Simulation summary

With HSEsol, we obtain for Al3PAs2(11-20) [P3m1] (8.0 Å slab) a computed minimum direct band gap of 2.082 eV.
Calculations on Cd2ZnSeTe2(0 1 0) [Imm2] (4.4 Å slab) with PBE0@PBE yield a computed minimum direct band gap of 3.019 eV.
With PET-OMAD-S (machine-learned potential), we obtain for neutral Al_Sb (site 1 of 2) in AuAlSb4O12 [P2/m] (36-atom supercell, referenced to the pure elements) a formation energy E_f of -3.98 eV.
Calculations on a two-dimensional structure of ordered Hf0.5Zr0.25Ti0.25NBr [Fmm2] (1L nanosheet) with rev-vdW-DF2 (remark: doubtful: it includes the strain energy of another functional's geometry) yield a ΔH_f of -1.84 eV per atom.
Calculations on a (110) film of SrS (about 8 Å thick, with Ba for the outermost Sr) with GGA-PBEsol yield an E_vac − E_CBM of 1.50 eV.
Calculations on Cs2PdHgI5Cl [Fmm2] with PW91 (remark: doubtful: the cell and its end members may not have kept one structure) yield a mixing enthalpy with respect to I4/mmm Cs2PdHgCl6 and I4/mmm Cs2PdHgI6 of 4.460 meV per atom.
With GGA-PBEsol, we obtain for a two-dimensional structure of ordered Mo0.25W0.75Te2 an E_vac − E_CBM of 3.60 eV.
With GGA-PBE, we obtain for neutral Se_Te (site 1 of 3) in ordered Sb2Se0.5Te2.5 [P-1] (calculated in a cell of 30 atoms) a computed highest occupied to lowest unoccupied eigenvalue gap of 0.077 eV.
With GGA-PBE, we obtain for the (11-20) surface of LiCrSSe [R3m] (3.6 Å film) a computed electronic band gap of 0.00 eV.
With GGA-PBE, we obtain for neutral O_i in zinc blende InP (calculated in a cell of 32 atoms) a computed largest gap near E_F of 0.674 eV and a computed highest occupied to lowest unoccupied eigenvalue gap of 0.674 eV. Experimentally, undoped InP (zinc blende, F-43m) has a band gap of 1.34 eV (300 K).
With GGA-PBE, we obtain for a neutral H interstitial in WN [P63/mmc] (36-atom cell, N-rich) (remark: doubtful: it includes the strain energy of another functional's geometry) a formation energy E_f of 2.07 eV.
Calculations on neutral N_i in L12 AuCu3 (calculated in a cell of 32 atoms) with GGA-PBE yield a maximum change in position of a host atom of 0.101 Å.
With r²SCAN, we obtain for the (11-20) surface of GaAlNAs [R3m] (7.1 Å film) a surface formation energy of 0.29 J/m2.
Calculations on As_Si (next to 1 C) in CSi2 [C2/m] (6.25% As-doped) with GGA-PBE yield a cell parameter a of 11.33 Å, a unit-cell parameter b of 3.279 Å, a lattice parameter c of 4.881 Å, an average distance from the impurity site to its closest neighbour of 2.148 Å and a ΔV/V (per-atom volumes) of 1.379 %.
Calculations on Ca_Y in LaYO3 [P3m1] (25% Ca-doped) with GGA-PBEsol (remark: doubtful) yield a total magnetic moment per cell of 0.001 Bohr magnetons and a maximum site-projected spin moment of 0.000 Bohr magnetons.
With GGA-PBEsol, we obtain for O_H in ordered K0.5Rb0.5H [P4/mmm] (12.5% O-doped) (remark: doubtful: the moment doesn't fit the electron count, so bands are partly filled on this k-mesh) a total magnetic moment per cell of 0.677 Bohr magnetons and a maximum site-projected spin moment of 0.230 Bohr magnetons.
Calculations on the (10-10) surface of TiAl [P-3m1] (5.1 Å film) with r²SCAN yield an electronic density of states near the Fermi level (within about 0.2 eV) of 1.185 states/eV per atom.
With PBE+D3(BJ), we obtain for Tl2Te5 [I4/m] a bulk elastic modulus of 21 GPa.
Calculations on GaP [R-3m] with PBE+D3(BJ) yield a computed minimum direct band gap of 1.210 eV. Measurements on GaP (F-43m) find a smallest direct gap of 2.8 eV.
With GGA-PBEsol, we obtain for Ru2FePb(1 1 0) [Fm-3m] (4.4 Å slab) a net magnetization of 0.61 μB/atom.
With LDA, we obtain for a (100) film of SiO2 (about 8 Å thick, with Se for the outermost O) a computed electronic band gap of 3.81 eV.
With LDA, we obtain for Sc substituting for Hf in rock-salt HfC [Fm-3m] (1 in 16) a cell parameter a of 4.578 Å, an average bond length at the dopant site (6 nearest neighbors) of 2.306 Å and a ΔV/V (per-atom volumes) of -0.033 %.
With r²SCAN, we obtain for neutral V_Sn in Li5Sn2 [R-3m] (supercell size: 28 atoms, chemical potential limit: Sn-rich) (remark: doubtful) a formation energy E_f of 1.87 eV.
With HSE06@PBE, we obtain for Cs3HF2(0 0 1) [Immm] (6.4 Å slab) a computed electronic band gap of 3.64 eV.
With GGA-PBEsol, we obtain for LuYOsAg(1 1 0) [F-43m] (9.7 Å slab) an avg. NN distance r_NN of 2.842 Å, a film thickness (nucleus to nucleus) of 7.438 Å and a smallest interatomic separation of 2.738 Å.
Calculations on ordered In0.5Ga0.5P0.75As0.25(11-20) [R3m] (4.1 Å slab) with PBE+D3 yield an ionization potential of 5.56 eV.
With LAK, we obtain for ordered Cd0.5Zn0.5S0.5Se0.5(11-20) [P3m1] (8.1 Å slab) an E_vac − E_CBM of 3.66 eV.
Calculations on a neutral Te vacancy in a sheet of GaTe (36-atom cell) with WC (remark: doubtful) yield an E_vac − E_CBM of 4.55 eV.
With r²SCAN, we obtain for Sn2PtSSe5 [Cm] a computed minimum direct band gap of 1.314 eV.
With GGA-PBE, we obtain for ordered Sn0.25Si0.25Ge0.5 [R3m] a cell parameter a of 4.175 Å and a lattice parameter c of 20.50 Å.
With GGA-PBE, we obtain for a neutral In-on-Al antisite in ZnInAlO4 [R3m] (49-atom cell) an avg. 1NN radial relaxation around the defect (+ outward, − inward) of 0.210 Å and a maximum change in position of a host atom of 0.231 Å.
Calculations on ordered Zr0.5Ti0.5O2 [Pmn21] with GGA-PBE yield an atomic volume of 19.3 Å3/atom.